{"compound": "N2PS2Y6", "space_group": "C2/m, no. 12", "method": "r²SCAN", "electrons per atom (filled shells, Y 4d)": 1.8, "band centre from the Fermi level (filled shells, Y 4d) [eV]": -2.98, "electrons per atom (filled shells, P 3p)": 3.9, "band centre from the Fermi level (filled shells, P 3p) [eV]": -3.14, "electrons per atom (filled shells, N 2p)": 4.2, "band centre from the Fermi level (filled shells, N 2p) [eV]": -3.65}
{"compound": "CdGe2Tm2", "space_group": "P4/mbm, no. 127", "method": "r²SCAN", "electrons per atom (filled shells, Ge 4p)": 3.2, "band centre from the Fermi level (filled shells, Ge 4p) [eV]": -3.10}
{"compound": "CuScTe5Y2", "space_group": "Cmc2_1, no. 36", "method": "r2SCAN+rVV10", "electrons per atom (filled shells, Y 4d)": 1.9, "electrons per atom (filled shells, Cu 3d)": 9.8, "band centre from the valence band top (filled shells, Cu 3d) [eV]": -2.78, "electrons per atom (filled shells, Sc 3d)": 1.8, "band centre from the valence band top (filled shells, Sc 3d) [eV]": -2.69, "electrons per atom (filled shells, Te 5s)": 1.7}
{"compound": "CuGaMgNi", "space_group": "F-43m, no. 216", "method": "r²SCAN", "electrons per atom (filled shells, Ni 3d)": 9.0, "band centre from the Fermi level (filled shells, Ni 3d) [eV]": -1.74, "electrons per atom (filled shells, Cu 3d)": 9.8, "band centre from the Fermi level (filled shells, Cu 3d) [eV]": -3.61, "electrons per atom (filled shells, Ga 4s)": 1.4, "band centre from the Fermi level (filled shells, Ga 4s) [eV]": -7.29}
{"compound": "Sc4Ag3Ga", "space_group": "P4/mmm", "method": "r²SCAN", "electrons per atom (filled shells, Ga 4p)": 2.6, "band centre from the Fermi level (filled shells, Ga 4p) [eV]": -2.45}
{"compound": "AlO6RbTi2", "space_group": "C2/c, no. 15", "method": "r²SCAN", "electrons per atom (filled shells, Rb 4p)": 6.0, "band centre from the valence band top (filled shells, Rb 4p) [eV]": -8.39, "electrons per atom (filled shells, Al 3p)": 0.7, "band centre from the valence band top (filled shells, Al 3p) [eV]": -2.85, "electrons per atom (filled shells, Ti 3d)": 2.0, "band centre from the valence band top (filled shells, Ti 3d) [eV]": -2.73}
{"compound": "AuIn3Sn", "space_group": "C2/m, no. 12", "method": "r²SCAN", "electrons per atom (filled shells, Sn 5s)": 1.6, "band centre from the Fermi level (filled shells, Sn 5s) [eV]": -6.67, "electrons per atom (filled shells, Sn 5p)": 2.4, "band centre from the Fermi level (filled shells, Sn 5p) [eV]": -2.99}
{"compound": "KO8TeV2", "space_group": "C2/m, no. 12", "method": "r²SCAN", "electrons per atom (filled shells, Te 5p)": 1.3, "band centre from the Fermi level (filled shells, Te 5p) [eV]": -7.88, "electrons per atom (filled shells, O 2p)": 4.8, "band centre from the Fermi level (filled shells, O 2p) [eV]": -4.46}
{"compound": "La4MgO12Ti3", "space_group": "P-1, no. 2", "method": "r2SCAN+U", "electrons per atom (filled shells, O 2p)": 4.9, "band centre from the valence band top (filled shells, O 2p) [eV]": -4.88}
{"compound": "Mn2O9PuSr3", "space_group": "P-3m1, no. 164", "method": "r2SCAN+U", "electrons per atom (filled shells, Mn 3d)": 4.8, "band centre from the valence band top (filled shells, Mn 3d) [eV]": -4.53, "electrons per atom (filled shells, Pu 6d)": 1.6, "band centre from the valence band top (filled shells, Pu 6d) [eV]": -3.97, "electrons per atom (filled shells, Pu 5f)": 4.8, "band centre from the valence band top (filled shells, Pu 5f) [eV]": -1.76}
{"compound": "Co8FeSc3", "space_group": "R3m, no. 160", "method": "r²SCAN", "electrons per atom (filled shells, Sc 3d)": 2.0, "band centre from the Fermi level (filled shells, Sc 3d) [eV]": -2.36, "electrons per atom (filled shells, Fe 3d)": 6.6, "band centre from the Fermi level (filled shells, Fe 3d) [eV]": -3.35, "electrons per atom (filled shells, Co 3d)": 7.8, "band centre from the Fermi level (filled shells, Co 3d) [eV]": -2.66}
{"compound": "Bi2CaHf", "space_group": "R-3m, no. 166", "method": "r2SCAN+rVV10", "electrons per atom (filled shells, Hf 5d)": 2.8, "electrons per atom (filled shells, Bi 6s)": 1.7, "band centre from the Fermi level (filled shells, Bi 6s) [eV]": -11.06, "electrons per atom (filled shells, Bi 6p)": 4.2, "band centre from the Fermi level (filled shells, Bi 6p) [eV]": -2.55}